First-principles data

Q: What does HSE give for an O vacancy in amorphous InGaZnO4 of low density (5.24 g/cm³) (Fermi level at the conduction band minimum, against ½O2) (remark: a learned potential made the glass; not checked against measurements)?
A: The standard deviation over sites of the formation energy (charge +2) is 0.66 eV and the standard deviation over sites of the formation energy (charge 0) is 0.41 eV.

Task: estimate the binary-encounter-Bethe (BEB) theory on Hartree-Fock orbitals with an ωB97M-V threshold result for gaseous AlH2(hmds) (name: (bis(trimethylsilyl)amido)dihydridoaluminium) (remark: not checked against measurements).
Answer: peak total electron-impact ionization cross section 28.6 Å² and electron energy at the peak of the ionization cross section 70 eV

Q: What does rev-vdW-DF2 give for the reaction Al(C2H5)3Cl* + Ta(CH3)3Cl* → Ta(C2H5)(CH3)3Cl* + Al(C2H5)2Cl* on Al-terminated Al3Ta(110) (remark: this method missed its lab check; the barrier may be too low, as DFT didn't follow the whole path; a much lower path may exist; an earlier saddle may be higher)?
A: The activation barrier from the separately adsorbed reactants is 1.89 eV.

Q: What does r2SCAN+rVV10 give for CF4 on AlN(0001), top Al atoms three-quarters NH2-terminated and one-quarter NH3-terminated (molecular adsorption, coverage 1.00 nm⁻²) (remark: the slab has an unscreened polarization field)?
A: The net Bader charge on the adsorbate is -0.02 e and the vacuum level shift on adsorption is 0.00 eV.

Task: estimate the ωB97M-V/SMD//B3LYP-D4 result for the second transition state in the aqueous oxidation of the Si-Ge bond of SiH2(GeH3)-GeH3 (a cluster model of SiGe) by HO2⁻ (3 further explicit waters, etchant at 1 mol/L, multistep oxidation; at this point: Ge-O forms, Si-Ge breaks and O-O breaks).
Answer: Si-Ge Wiberg bond order (bond to the leaving group) 0.52, intrinsic atomic orbital charge on the central Si 0.68 e and intrinsic atomic orbital charge on the leaving Ge 0.05 e

Task: estimate the ωB97X-D3(BJ) result for gaseous triplet Cu(C2H5)ClI (remark: a species has a lower, rearranged form; a species is a high-lying triplet, not what would really form).
Answer: dipole moment 4.94 D

Task: estimate the transition-state theory on ωB97M-V//r2SCAN+rVV10 with a CCSD(T) cluster correction result for the reaction SiCl2(g) + H* → SiHCl2* (insertion in a surface bond) at a surface Si atom that is rebonded to a step on Si(001)-(2×1)-H surface with SB steps (rebonded) (surface supercell of 4.73 nm²) (remark: not checked against measurements).
Answer: log10 of the rate of crossing the barrier in s⁻¹ (from the gas at 1 Torr, per free site, 400 °C) -0.8, log10 of the rate of crossing the barrier in s⁻¹ (from the gas at 1 Torr, per free site, 600 °C) -0.2, log10 of the rate of crossing the barrier in s⁻¹ (from the gas at 1 Torr, per free site, 800 °C) 0.2, log10 of the rate of crossing the barrier in s⁻¹ (from the gas at 1 Torr, per free site, 1000 °C) 0.5, log10 of the rate constant of crossing the barrier in s⁻¹ (from the adsorbed state, 400 °C) 6.2 and log10 of the rate constant of crossing the barrier in s⁻¹ (from the adsorbed state, 600 °C) 7.5

Q: What does GGA-PBEsol give for Al substituting for Si at the (101) twin boundary in MnP-type NiSi (one solute atom per 1.01 nm²) (remark: not checked against measurements; the fracture surfaces are metastable)?
A: The Rice-Wang change in the work of separation per solute atom (negative if embrittling) (solute left where the cleavage finds it) is 0.07 eV.

Q: What does PBE0-D3(BJ) give for gaseous Cu(nacnac)(C2H4) (nacnac: N,N'-dimethyl-2,4-pentanediiminato)?
A: The dipole moment is 0.20 D, the HOMO energy is -5.12 eV, the calculated HOMO-LUMO gap is 4.92 eV, the zero-point energy is 651.9 kJ/mol, the standard entropy at 298 K is 491 J/(mol K) and the harmonic wavenumber of the strongest infrared band is 1544 cm-1.

Q: What does r2SCAN on HSE06 geometries give for interstitial copper in sapphire (Al2O3) (charge +2, spin 1/2, about Ci symmetry, nucleus: O with 4 Al at 1.84 to 2.00 Å, 4.61 Å from the atom with the most spin, mean of 4 alike)?
A: The quadrupole coupling eQVzz/h of ¹⁷O is 2.31 MHz and the net spin on the atom (in its Voronoi cell) is 0.004 electrons.

Task: estimate the RPBE + harmonic transition-state theory on rescaled r2SCAN geometries and vibrations result for Br migration by the interstitial mechanism in Ru (P63/mmc) (in the fastest direction, within the (001) plane, under 1 bar each of HBr and H2, as if the solution stayed dilute and no compound formed) (remark: not checked against measurements; the small cell strains the interstitial, raising its energy; the small cell strains the saddle, raising its energy).
Answer: log10 of the permeability in atoms/(m s) (100 °C) -124.1, log10 of the permeability in atoms/(m s) (400 °C) -61.4 and log10 of the permeability in atoms/(m s) (800 °C) -32.2

Q: What does r2SCAN on HSE06 geometries give for a substitutional iron impurity at the zirconium site in monoclinic ZrO2 (P21/c, no. 14) (charge +2, spin 3, about C1 symmetry, nucleus: O with 1 Fe at 1.85 Å and 2 Zr at 2.11 Å, 1.85 Å from the atom with the most spin) (remark: in a test radical the isotropic part was over 25% off the all-electron value)?
A: The isotropic ¹⁷O hyperfine coupling a is -3.09 MHz and the axial ¹⁷O hyperfine coupling b (A∥ = a + 2b) is 2.31 MHz.

Task: estimate the r²SCAN result for interfacial B in the Ru(0001)/N-TiN(111) coincidence interface (N-terminated TiN) (most stable site, solute coverage 1 atom per 1.01 nm², 16:13 coincidence cell, 13.9° rotation, TiN strained 0.3% and 0.3%) (remark: an idealized interface, with no sites tried inside the TiN).
Answer: shortest B-N distance from the solute 1.54 Å, Bader charge of the B solute 1.79 e and Voronoi volume of the B solute 6.7 Å³

Q: What does HISS give for interstitial nitrogen in beta-Ga2O3 (C2/m, no. 12) (overall spin moment 1 μB when the defect charge is 0, 0 μB when it is -1, metastable arrangement when it is 0) (remark: the carrier changes its orbital on the way; the host also self-traps holes; such barriers missed their lab check, and real ones can be far lower)?
A: The Marcus capture barrier (hole capture at charge -1) is 0.30 eV.

Q: What does transition-state theory with Eckart tunneling on CCSD(T)//ωB97X-D3(BJ) give for the ligand-exchange pathway from TiF4 + SiH2I2 to TiF3I + SiH2FI in the gas phase (remark: not checked against measurements; its basis overbinds saddles with such heavy atoms, so the barrier is probably too low)?
A: The log10 of the rate constant in cm³ molecule⁻¹ s⁻¹ (100 °C, high-pressure limit) is -23.3, the log10 of the rate constant in cm³ molecule⁻¹ s⁻¹ (200 °C, high-pressure limit) is -21.5, the log10 of the rate constant in cm³ molecule⁻¹ s⁻¹ (300 °C, high-pressure limit) is -20.2 and the log10 of the rate constant in cm³ molecule⁻¹ s⁻¹ (400 °C, high-pressure limit) is -19.3.

Task: estimate the ωB97M-V//ωB97X-D3(BJ) result for the gas-phase dissociative electron attachment e⁻ + HfCl3(OSiH3) → HfCl3 + SiH3O⁻ (remark: not checked against measurements).
Answer: thermochemical threshold energy at 0 K 2.91 eV

Task: estimate the scalar-relativistic r2SCAN result for an isolated pair of neutral B and Xe atoms (lowest electronic state found, classical scattering by the repulsive part of the potential, B striking Xe at rest, by laboratory energy) (remark: not checked against measurements).
Answer: nuclear stopping cross section (at 108 eV) 47.1 eV Å², nuclear stopping cross section (at 325 eV) 74.8 eV Å², nuclear stopping cross section (at 1082 eV) 112 eV Å² and nuclear stopping cross section (at 3247 eV) 140 eV Å²

Task: estimate the r2SCAN molecular dynamics result for the recoil ejection of Al from the surface of clean Al(110) (one recoil event of 4.102 eV, momentum normal to the surface and toward the vacuum, outermost Al held to the surface by 7 Al–Al bonds, 0.90 nm² cell at 0 K).
Answer: greatest force pulling the Al back 1.20 eV/Å, rise of the Al at the greatest force 0.70 Å, angle of its flight from the normal (as the Al comes clear) 0 degrees, kinetic energy of its lateral motion (as the Al comes clear) 0.00 eV, kinetic energy of the slab (as the Al comes clear) 0.06 eV and largest displacement in the slab (as the Al comes clear) 0.23 Å

Q: What does r²SCAN give for a substitutional chlorine impurity at the copper site in Cu3Al (Pmmn, no. 59) (the 4e Cu site, with the a axis shorter than b)?
A: The relaxation volume (192-site supercell) is 11.2 Å³, the distance from the defect atom to the nearest Al atom is 2.44 Å, the displacement of the Cl defect atom from the center of its site is 0.36 Å and the Bader charge of the Cl defect atom is -0.83 e.

Q: What does ωB97M-V/C-PCM//B3LYP-D4 give for the H2O2-induced oxidation in water of the Si–Ge linkage in a Si(GeH3)3–GeH3 cluster representing SiGe (3 additional explicit water molecules, 1 M etchant, stepwise oxidation) (remark: this method missed its lab check; the change with temperature is unreliable; ωB97M-V's barriers for Ge and SiGe are far above those from measured etch rates)?
A: The log10 of the Eyring rate per bond in s⁻¹ (80 °C, 1 mol/L of etchant) is -9.3.

Q: What does LAK on r2SCAN geometries give for an O atom (bonded to 2 In, 1 Ga and 1 Zn at 1.85 to 2.17 Å) in amorphous multicomponent oxide with In, Ga and Zn cations in a mole ratio of 2:2:1 (defect-free, melt-quenched sample 4) (remark: such values missed their lab check; a learned potential made the glass)?
A: The quadrupole coupling C_Q of ¹⁷O is 1.72 MHz.

Q: What does r2SCAN+rVV10 give for a C atom (bonded to 3 F and C; C-F 1.33 to 1.35 Å, C-C 1.54 Å) of intact adsorbed hexafluoroacetylacetone (enol) on amorphous HfO2 with 6.7 OH per nm² (coverage 0.84 per nm²) (remark: one small patch, and a learned potential made the glass; at best metastable, as a reacted form is lower; a bond of the surface opens)?
A: The height above the adsorbate-free surface's top heavy atom is 0.4 Å.

Q: What does r²SCAN give for a threefold-coordinated Si atom with one dangling bond and three Si neighbours, near the interface between HfO2 and Si(001) (0.7 Å into the Si from interface 2, the lower (001) face of Si against HfO2, total charge 0, reaction: Si• + H2O → Si-OH + H) (remark: one path at one site in one model; the released atom ends up bonded, not free; an end point may not be fully relaxed; the path dips below its end; not checked against measurements)?
A: The reaction energy (final less initial state) is -0.37 eV.

Q: What does HSE give for a substitutional titanium impurity at the lithium site in ferroelectric LiTaO3?
A: The distance from the Ti atom to its nearest neighbour, O (charge +3) is 1.89 Å, the displacement of the Ti atom from the lattice site (charge +3) is 0.13 Å, the distance from the Ti atom to its nearest neighbour, O (charge +2) is 2.02 Å, the displacement of the Ti atom from the lattice site (charge +2) is 0.18 Å, the distance from the Ti atom to its nearest neighbour, O (charge +1) is 2.08 Å and the displacement of the Ti atom from the lattice site (charge +1) is 0.24 Å.

Q: What does PBE0-D3(BJ)//ωB97X-D3(BJ) give for the gas-phase dissociative ionization e⁻ + VO(OiPr)3 → V(OiPr)3 + O⁺ + 2 e⁻ (remark: not checked against measurements)?
A: The thermochemical threshold energy at 0 K is 19.76 eV.

Q: What does r2SCAN-D4/SMD//B3LYP-D4 with 12 explicit outer waters give for the aqueous half-reaction [Cu(C5H5N)(H2O)4]²⁺ + e⁻ ⇌ [Cu(C5H5N)(H2O)2]⁺ + 2 H2O (ligand, in any protonation state: pyridine) (remark: the method's mean absolute error on like measurements is 0.30 V)?
A: The standard reduction potential vs SHE is 0.04 V.

Q: What does optB88-vdW//rev-vdW-DF2 give for CH3N(CH)CH on Ir(111) (remark: the same calculation in rev-vdW-DF2 missed its lab check)?
A: The formation energy (against CH4(g), NH3(g) and H2(g)) is 2.39 eV.

Q: What does r²SCAN give for a free-standing 1.1 nm thick (111) film of Rh (Fm-3m) (5 atomic layers, with 8 N atoms/nm² adsorbed in an ordered layer on the top face) (remark: not checked against measurements; magnetic here, unlike the bulk, perhaps spuriously; the adsorbed layer is unstable against desorbing as molecules)?
A: The adsorption energy per N atom (against ½ N2, negative if bound, without zero-point energy) is 0.03 eV.

Q: What does rev-vdW-DF2 give for BH on Mo(110) (remark: this method missed its lab check)?
A: The formation energy (against BH3(g) and H2(g)) is -1.66 eV.

Task: estimate the transition-state theory on HSE06-D3(BJ)//r2SCAN+rVV10 result for the reaction Al (adatom) + Ge (top layer) → Al (top layer) + Ge (adatom) (an adatom's exchange into the top layer) on clean germanium-terminated silicon (001) surface, 2×1 (surface supercell of 2.36 nm²) (remark: not checked against measurements).
Answer: log10 of the rate constant of crossing the barrier in s⁻¹ (400 °C) 7.6, log10 of the rate constant of crossing the barrier in s⁻¹ (600 °C) 8.8, log10 of the rate constant of crossing the barrier in s⁻¹ (800 °C) 9.6 and log10 of the rate constant of crossing the barrier in s⁻¹ (1000 °C) 10.1

Task: estimate the HSE result for an O vacancy near the interface of HfO2/SiO2 on Si(110) (1.2 Å into the amorphous SiO2 from interface 1, the upper (110) face of Si against SiO2, total charge 0, reaction: Si-Si + H2 → Si-H + H-Si) (remark: one path at one site in one model; not checked against measurements).
Answer: forward barrier 1.33 eV, reverse barrier 2.63 eV and reaction energy (final less initial state) -1.30 eV

Q: What does r²SCAN give for the vacancy-fluorine pair (V_Zr–F_O) in ordered Hf0.5Zr0.5O2 (Pc, no. 7) (polar orthorhombic phase, Hf and Zr in alternate (001) planes, charge -1, on the O site with 2 Hf at 2.04 to 2.13 Å and 1 Zr at 2.17 Å, atom: O with 1 O at 1.49 Å and 1 Hf at 2.12 Å, 1.7 Å from the defect)?
A: The Bader charge of O (ground state) is -0.63 e and the change in the Bader charge of O (from the perfect crystal) is 0.69 e.